First-principles data

DFT-r2SCAN run on monoclinic Hg7Se3Te4 in Cm, Ga_Hg center (site 6 of 7), 1/21 substitution finished: substitution energy = -0.32 eV
SevenNet-0 (machine-learned potential) run on tetragonal ordered Hf0.5Ti1.5CN in P4mm, Mn_Ti center (site 1 of 3), 1/12 substitution finished: substitution energy = 3.17 eV
DFT-HSE06 run on hexagonal La3CrAlS7 in P6_3, Cl_S center (site 1 of 3), 1/14 substitution (remark: doubtful: it includes the strain energy of another functional's geometry) finished: substitution energy = 0.90 eV
BEEF-vdW run on rhombohedral Ti3AlC in R-3m, Cl_C center, 1/7 substitution (remark: doubtful: it includes the strain energy of another functional's geometry) finished: substitution energy = 2.90 eV
DFT-HSE06 run on orthorhombic ordered ZnSe0.5Te0.5 in Pmm2, Sb_Se center (site 2 of 2), 1/6 substitution (remark: doubtful: it includes the strain energy of another functional's geometry) finished: substitution energy = 2.51 eV
DFT-r2SCAN run on rhombohedral Hf2WAl3 in R-3m, Sn_Al center, 1/12 substitution finished: substitution energy = 0.94 eV
DFT-PBEsol run on hexagonal Sr5Ir3O12 in P-62m, Pt_Ir center, 1/6 substitution finished: substitution energy = 0.68 eV
DFT (LDA) run on Cu2PdGeSe4 in I-42m, Cl substituting for Se, 1 in 16 (remark: doubtful: it includes the strain energy of another functional's geometry) finished: substitution energy = -0.68 eV
DFT-HSE06 run on theta-tantalum nitride in P-6m2, Pd_Ta center, 1/18 substitution (remark: doubtful: the cell isn't fully relaxed) finished: substitution energy = 4.53 eV
DFT-r2SCAN run on rock-salt zirconium carbide, Nb_Zr center, 1/16 substitution finished: substitution energy = 0.53 eV
r2SCAN+SOC run on monoclinic ordered Mg0.25Zn0.75S0.875Se0.125 in Cm, In_Zn center (site 1 of 6), 1/12 substitution finished: substitution energy = 1.85 eV
r2SCAN+rVV10 run on Mn2AlB2 MAB phase in Cmmm, Pd substituting for Al, 1 in 5 (remark: doubtful: it includes the strain energy of another functional's geometry) finished: substitution energy = -0.02 eV
DFT-HSE06 run on tetragonal MgPt5P in P4/mmm, Sb_P center, 1/4 substitution (remark: doubtful: it includes the strain energy of another functional's geometry) finished: substitution energy = 1.50 eV
DFT-r2SCAN run on spinel zinc gallate, Ti_Zn center, 1/4 substitution finished: substitution energy = -0.55 eV
optB88-vdW run on mitrofanovite Pt3Te4 in R-3m, N substituting for Te (site 2 of 2), 1 in 16 finished: substitution energy = 3.11 eV
DFT (LDA) run on trigonal Bi3Te2S in P-3m1, Nb_Bi center (next to 3 S), 1/18 substitution (remark: doubtful: it includes the strain energy of another functional's geometry) finished: substitution energy = 0.10 eV